Simulation summary

Within scalar-relativistic r²SCAN, the K–V pair (neutral atoms, isolated) (lowest electronic state found, unrestricted calculation) is found to have a net number of unpaired spins at a separation of 1.8 Å of 4, a net number of unpaired spins at a separation of 2 Å of 6, a net number of unpaired spins at a separation of 2.2 Å of 6, a net number of unpaired spins at a separation of 2.4 Å of 4 and a net number of unpaired spins at a separation of 2.6 Å of 4.
the gas-phase electron-impact dissociative ionization e + GeH3I → GeH3⁺ + I + 2e was studied in PBE0-D3(BJ)//ωB97X-D3(BJ) (remark: not checked against measurements), where its thermochemical threshold at 0 K equals 10.87 eV.
An O atom (bonded to 2 Ga and 1 Zn; 3.68 Å from the defect) at interstitial H (charge -1; as H on metal; nearest metals Ga at 1.6 Å, In at 2.5 Å, Zn at 3.3 Å, Zn at 3.3 Å and In at 3.3 Å) in a-In–Ga–Zn–O with cation ratio In:Ga:Zn = 2:2:1 was studied in HSE06 on r²SCAN geometries (remark: such values missed their lab check; a learned potential made the glass; usually not the lowest form at this charge), where its NQCC C_Q for ¹⁷O equals 5.39 MHz.
Within optB86b-vdW on r²SCAN geometries, vacancy-mediated Ru diffusion in zirconium nitride (ZrN) in Fm-3m (N sublattice, paired with V_N, rich limits at the elemental references or the onset of spontaneous vacancy formation, other compounds not considered) (remark: the same calculation in r2SCAN missed its lab check; diffusion in real samples may be far faster) is found to have a diffusion activation energy at the equilibrium vacancy concentration under Zr-rich conditions of 3.09 eV and a diffusion activation energy at the equilibrium vacancy concentration under N-rich conditions of 5.91 eV.
gaseous GaH(OH)2 (name: hydridodihydroxogallium) was studied in PBE0-D3(BJ)//ωB97X-D3(BJ) (remark: not checked against measurements), where its vertical ionization energy equals 11.02 eV, its adiabatic ionization energy equals 10.35 eV, its adiabatic electron affinity equals 0.29 eV and its anion VDE equals 1.33 eV.
gaseous HfCp(OMe) (name: (cyclopentadienyl)(methoxo)hafnium) was studied in ωB97M-V//ωB97X-D3(BJ) (remark: spin-contaminated), where its Hf 6s character of the orbital vacated on vertical ionization equals 54 %, its Hf 5d character of the orbital vacated on vertical ionization equals 41 % and its root-mean-square radius of the orbital emptied on vertical ionisation equals 1.9 Å.
Te on O's site in monoclinic HfO2 in P21/c (on the O site with 3 Hf neighbours at a mean 2.08 Å, net spin 1 μB at charge +3 and 0 μB at charge +2, in a metastable form at charge +3) was studied in HSE06 (remark: it has rearranged away from the named sites; one charge is never the lowest (negative U); such barriers missed their lab check, and real ones can be far lower), where its classical barrier for electron capture at charge state +3 (configuration-coordinate diagram) equals 2.10 eV and its Eb (Marcus), electron capture, q = +3 equals 2.11 eV.
Within optB86b-vdW on r²SCAN geometries, a Ru-for-Co substitution in cobalt disilicide (CoSi2) in Fm-3m (rich limits from the elemental reference phases or the onset of spontaneous vacancy formation, neglecting secondary compound phases) (remark: not checked against measurements) is found to have a dissolution energy of Ru from bulk Ru (Co-rich) of 0.93 eV and a dissolution energy of Ru from bulk Ru (Si-rich) of -0.41 eV.
Within ωB97M-V without VV10//ωB97X-D3(BJ), gaseous FeBr(CO)2 (name: bromodicarbonyliron) (remark: not checked against measurements; a ground state's spin is unsure) is found to have an isotropic static electronic polarizability of 13.0 Å^3.
Within rev-vdW-DF2, the reaction Al(N(CH3)3)* → Al* + N(CH3)3* on Ru(0001) (remark: this method missed its lab check) is found to have an activation energy from the adsorbed reactant of 1.13 eV.
COH(ads) → CO(ads) + H(ads) on Si-terminated TaSi2(10-12) was studied in harmonic transition-state theory on optB88-vdW//rev-vdW-DF2 (remark: the same calculation in rev-vdW-DF2 missed its lab check on barriers), where its base-10 logarithm of the forward reaction rate constant in s⁻¹ at 200 °C equals 9.2, its base-10 logarithm of the forward reaction rate constant in s⁻¹ at 300 °C equals 9.8, its base-10 logarithm of the forward reaction rate constant in s⁻¹ at 400 °C equals 10.2 and its 300 °C reverse rate constant per site at unit coverages, log10(k/s⁻¹) equals 1.3.
Within PBE0-D3(BJ)//ωB97X-D3(BJ), the gas-phase ion-pair formation e⁻ + LaCl3(SMe2) → LaCl2(SMe2)⁺ + Cl⁻ + e⁻ (remark: not checked against measurements) is found to have a thermochemical threshold at 0 K of 7.04 eV.
An O atom (bonded to 1 Ga and 2 Zn; 3.63 Å from the defect) at an O vacancy (charge +2; the missing O was bonded to 2 Ga and 2 Zn; nearest metals Zn at 2.1 Å, Ga at 2.3 Å, Ga at 2.4 Å, Zn at 2.4 Å and Ga at 2.9 Å) in amorphous InGaZnO4 of low density (5.53 g/cm³) was studied in r2SCAN (remark: not checked against measurements; a learned potential made the glass; without the cell's charged background, about 0.2 eV higher per unit of positive charge; with the core hole its sign may differ), where its initial-state O 1s core-level shift (CLS) from the mean O binding energy in the defect-free film equals 0.21 eV and its ΔEB(O 1s, initial state) with respect to the same site in the defect-free cell equals 0.13 eV.
A Ga atom (bonded to 2 N at 2.00 to 2.01 Å and 1 Al at 2.77 Å; 2.3 Å from the defect's centre; 0.5 Å into the Al0.25Ga0.75N from the interface at the Ga face (0001) of Al0.25Ga0.75N) at an N vacancy (charge +1; 1.5 Å into the Al0.25Ga0.75N from the interface at the Ga face (0001) of Al0.25Ga0.75N) in a stack of Al2O3 on (0001) Al0.25Ga0.75N was studied in PBEsol ΔSCF on HSE06 geometries (remark: atoms' shifts narrowly missed their lab check; one small model of the interface; the glass has partly ordered; includes a wider rearrangement of the stack; atoms move off their sites), where its Ga 2p XPS chemical shift relative to the average binding energy inside defect-free Al0.25Ga0.75N equals 0.15 eV, its initial-state term of the Ga 2p XPS chemical shift, measured from the mean peak position within the Al0.25Ga0.75N layer of the defect-free model equals 0.28 eV and its Ga 2p CLS, final-state term (zero at the mean line inside defect-free Al0.25Ga0.75N) equals -0.13 eV.
Within LAK + Boltzmann transport with a constant mean free path, Hf2Au in I4/mmm (r2SCAN-relaxed structure) (remark: the same calculation in r2SCAN missed its lab check) is found to have a normal Hall coefficient at 295 K (low field along a, negative for n-type conduction) of 8.37 ×10⁻¹⁰ m³/C, an ordinary Hall coefficient R0 in the low-field limit (T = 295 K, H ∥ c, negative for electrons) of 2.65 ×10⁻¹⁰ m³/C and a low-field ordinary Hall constant at 295 K, averaged over field directions (positive if hole-like) of 6.46 ×10⁻¹⁰ m³/C.
Within HSE06 on r²SCAN+rVV10 geometries, the 180° domain boundary on (10-10) in wurtzite Ga0.750La0.250N (inversion domain boundary of zigzag IDB* type, one randomly generated alloy arrangement with 216 sites) (remark: not checked against measurements; the walls aren't all flat) is found to have an areal energy density of the domain wall of 91 mJ/m² and an average Peierls-type barrier for one-step motion of a flat domain wall of 396 mJ/m².
the reaction MoCp2Cl2* + AlH2* → MoCp2Cl* + AlH2Cl* on Mo(110) was studied in harmonic transition-state theory on optB88-vdW//rev-vdW-DF2 (remark: the same calculation in rev-vdW-DF2 missed its lab check on barriers; the path may rise further; the barrier may be far too high, as the path may not begin at the reactant's lowest pose; only an estimate, as no saddle converged), where its base-10 logarithm of the per-site forward rate constant in s⁻¹ at 200 °C and unit coverages equals 3.4, its base-10 logarithm of the per-site forward rate constant in s⁻¹ at 300 °C and unit coverages equals 4.9, its base-10 logarithm of the per-site forward rate constant in s⁻¹ at 400 °C and unit coverages equals 6.1 and its 300 °C reverse rate constant per site at unit coverages, log10(k/s⁻¹) equals -20.1.
A gain peak (mostly the umbrella of CH3 bonded to Si) in the infrared difference spectrum (after less before, reacting groups only, field normal to the surface, 20 cm-1 line width) of the step Si-H* + SiMe3Cl → Si-SiMe3* + HCl on H/Si(100)-(2×1) at 1 ML coverage (one H on each dimerized Si) (cell covering 1.2 square nanometres) was studied in r²SCAN+rVV10 (remark: not checked against measurements; this method's intensities are noisy on Si and Ge, and weak ones by twofold or more; the product may have lower forms), where its IR intensity gained per cell (single-line equivalent at equal height) equals 3.2 km/mol.
Within PBEsol, Li2Ca in Fd-3m (r2SCAN-relaxed structure) is found to have a vF (Fermi-surface average) of 6.27 ×10⁵ m/s.
the gas-phase DEA pathway from GeCl2(NH3) to Cl plus a GeCl(NH3)⁻ ion consisting of weakly bound subunits was studied in ωB97M-V//ωB97X-D3(BJ) (remark: not checked against measurements), where its thermochemical threshold at 0 K equals 3.45 eV.
Within rev-vdW-DF2//r²SCAN+rVV10, the reaction Mo(NMe2)4 → Mo(NMe2)3* + NMe2* (with further changes of bonds; Mo(NMe2)4 = tetrakis(dimethylamido)molybdenum) on wurtzite CoO(0001) with 5.7 bridging OH per nm² (a model of cobalt's native oxide) (1.40 nm² cell) (remark: r2SCAN+rVV10 missed its lab check on barriers; an electron probably moves on adsorption; includes a rearrangement of the surface; its electronic state is in doubt; this method nearly closes the oxide's gap) is found to have an activation barrier relative to the adsorbed state of 0.57 eV.
Within r²SCAN+rVV10, the reaction Si-O + HF → Si-F + H-O of one molecule with one Si-O bond in hydrogen-free silicon oxycarbide glass with 9 atomic percent carbon (simulated as Si42C10O64) (attack at Si bearing 3 O and 1 C, leaving O attached to 2 Si with a bond angle of 125°, at one 1.68 Å bond selected for a low-energy product) (remark: this method missed its lab check on reaction energies; the glass is a bond-switching model) is found to have a ΔG_rxn (25 °C, each gas at 1 bar) of -1.39 eV, a ΔG_rxn (400 °C, each gas at 1 bar) of -0.84 eV and a ΔG_rxn (900 °C, each gas at 1 bar) of -0.13 eV.
The reaction [C2H3O2]* + Hf(OiPr)4 → OiPr* + [C2H3O2]Hf(OiPr)3 (Hf(OiPr)4 = tetraisopropoxohafnium) at a full inhibitor layer of acetic acid (bound by AcOH + NH2* → C2H3O2* + NH3; 4.3 per nm²), less one molecule per cell, on amorphous Si3N4 with surface densities of 4.3 NH2 and 4.3 NH per nm² (A = 1.16 nm², P = 10 Pa) was studied in transition-state theory on ωB97M-V//r²SCAN+rVV10 (remark: not checked against measurements; crowded by its periodic images; from a constrained structure, not a true saddle; its edge-sharing tetrahedra may be unusually reactive; one patch of a glass that a learned potential made; the slab has a lower form; with estimated vibrations), where its lg(k/s⁻¹) for the reaction starting from the adsorbed state, 250 °C equals -5.9.
Within r²SCAN on HSE06 geometries, the complex formed by a Si vacancy defect and an O-for-C substitution in zinc-blende silicon carbide (3C polytype, charge 0, spin 1, about C3v symmetry, nucleus: Si with 4 C at 1.88 to 1.89 Å, 4.66 Å from the atom with the most spin, mean of 6 alike) (remark: the isotropic part lacks core polarization) is found to have a ²⁹Si isotropic hyperfine coupling constant of -1.94 MHz and a ²⁹Si anisotropic HFCC A_aniso (A∥ = A_iso + 2A_aniso) of -0.47 MHz.